Calculated properties

r²SCAN predicts that BiO4P (space group C2/c) has a theoretical density of 8.30 g/cc, a signed distance to the hull of all other phases (positive above) of 482 meV/atom and an energy of cohesion of 4.44 eV per atom. When BiO4P (P21/m) is measured, the density is 6.323 g/cm³.
r2SCAN+U gives Ca2MoNiO6 (space group R3) a theoretical density of 4.44 g/cc and a signed distance to the hull of all other phases (positive above) of 103 meV/atom.
PBEsol gives Al12TaV3 (space group P4_2/mnm) a theoretical density of 4.64 g/cc, a signed distance to the hull of all other phases (positive above) of 3 meV/atom and a D(EF) of 0.20 per eV per atom.
rev-vdW-DF2 gives Sc2CrCo3 (space group P63/mmc) a theoretical density of 6.60 g/cc, a signed distance to the hull of all other phases (positive above) of 25 meV/atom and a D(EF) of 1.06 per eV per atom.
r²SCAN predicts that Ta2ZnZr (space group P4mm) has a theoretical density of 11.82 g/cc, a signed distance to the hull of all other phases (positive above) of 25 meV/atom, an energy of cohesion of 5.91 eV per atom and a D(EF) of 0.76 per eV per atom.
r2SCAN+rVV10 gives O4SeSn2 (space group P2_1) a theoretical density of 6.08 g/cc, a signed distance to the hull of all other phases (positive above) of 80 meV/atom and an energy of cohesion of 4.60 eV per atom.
r2SCAN+U predicts that NiO6SiW (space group P2) has a theoretical density of 5.87 g/cc.
r²SCAN gives fcc Fe a theoretical density of 7.64 g/cc, a signed distance to the hull of all other phases (positive above) of 102 meV/atom, an energy of cohesion of 4.56 eV per atom and a D(EF) of 0.76 per eV per atom. Experimentally, it has a density of 7.65 g/cm³ (γ, fcc, high-temperature phase) and a cohesive energy of 95.2 kcal/mol (γ, standard sublimation enthalpy).
r²SCAN predicts that FeNi2Au (space group Cmcm) has a theoretical density of 12.06 g/cc, a signed distance to the hull of all other phases (positive above) of 19 meV/atom, an energy of cohesion of 4.42 eV per atom and a D(EF) of 0.51 per eV per atom.
r²SCAN gives F2Mn2OSe2Sr2 (space group I4/mmm) a theoretical density of 5.11 g/cc, a signed distance to the hull of all other phases (positive above) of -9 meV/atom and an energy of cohesion of 4.77 eV per atom.
r²SCAN predicts that 3R-AgAlO2 has a theoretical density of 6.29 g/cc, a signed distance to the hull of all other phases (positive above) of -59 meV/atom and an energy of cohesion of 5.22 eV per atom.
r2SCAN+rVV10 gives Li7SbS2 (space group Imm2) a theoretical density of 2.36 g/cc, a signed distance to the hull of all other phases (positive above) of 93 meV/atom and an energy of cohesion of 3.14 eV per atom.
r²SCAN predicts that AlHfLiNi (space group F-43m) has a theoretical density of 8.04 g/cc, a signed distance to the hull of all other phases (positive above) of 7 meV/atom and an energy of cohesion of 4.56 eV per atom.
r²SCAN predicts that B20 CoSi (space group P213) has a theoretical density of 6.86 g/cc, a signed distance to the hull of all other phases (positive above) of -105 meV/atom, an energy of cohesion of 5.18 eV per atom and a D(EF) of 0.14 per eV per atom. In the lab, it shows a density of 6.65 g/cm³ (cubic).
r²SCAN gives Au2O (space group Pn-3m) a theoretical density of 12.88 g/cc and an energy of cohesion of 3.17 eV per atom.
r2SCAN+rVV10 gives Rb2HfW3O12 (space group R-3m) a theoretical density of 6.52 g/cc, a signed distance to the hull of all other phases (positive above) of 21 meV/atom and an energy of cohesion of 6.38 eV per atom.